Calculated properties

A lithium dopant on a tin site (LiSn) in cassiterite (SnO2) (defect charge -3, concentration 1e20 cm⁻³, carrier-phonon scattering not included) was studied in r²SCAN + T-matrix and Boltzmann transport (remark: this method missed its lab check on dopants that give free carriers; the defect's scattering is probably a little low), where its mean defect scattering rate of 1.5 THz phonons equals 2.8 ns⁻¹, its mean defect scattering rate of 2 THz phonons equals 9.5 ns⁻¹, its mean defect scattering rate of 3 THz phonons equals 73 ns⁻¹, its mean defect scattering rate of 4 THz phonons equals 94 ns⁻¹, its mean defect scattering rate of 6 THz phonons equals 150 ns⁻¹ and its mean defect scattering rate of 8 THz phonons equals 120 ns⁻¹.

Within optB88-vdW//rev-vdW-DF2, CH3CHNHCH3 adsorbed on Rh(111) (remark: the same calculation in rev-vdW-DF2 missed its lab check) is found to have a formation energy taking CH4(g), NH3(g) and H2(g) as reference states of 1.27 eV.

Within HSE06-D3//r²SCAN+rVV10, atomic F adsorbed on α-cristobalite SiO2(101) with 4.9 Cl per nm² (surface concentration 0.61E14 cm-2) (remark: not checked against measurements; at best metastable, as a reacted form is lower in r2SCAN+rVV10) is found to have an adsorption energy E_ads (negative = exothermic) of -0.38 eV and an adsorption energy E_ads, with ½ E(F2) as the adsorbate reference of 0.39 eV.

The reaction [C4H7O]* + Ru(dmbd)(CO)3 → [C4H7O]Ru(dmbd)(CO)2* + CO (Ru(dmbd)(CO)3 = tricarbonyl(2,3-dimethylbutadiene)ruthenium) at a full inhibitor layer of butanal (bound by butanal → C4H7O* + ½ H2; 3.8 per nm²), less one molecule per cell, on bare ruthenium(0001) (1.57 nm² surface unit cell) was studied in rev-vdW-DF2//r²SCAN+rVV10 (remark: not checked against measurements; a spectator ligand has slipped on or left its metal), where its transition-state energy relative to the separated reactants equals 0.15 eV, its surface reaction barrier starting from the adsorbed state equals 0.85 eV and its ΔE_rxn (separated reactants → adsorbed products) equals -0.05 eV.